Simulation summary

LaY2Au6 [Immm] | r2SCAN | partial DOS of La 5d states at E_F per eV and La atom 0.85 | partial DOS of La 4f states at E_F per eV and La atom 0.11 | partial DOS of Y 4d states at E_F per eV and Y atom 0.80 | partial DOS of Au 5d states at E_F per eV and Au atom 0.044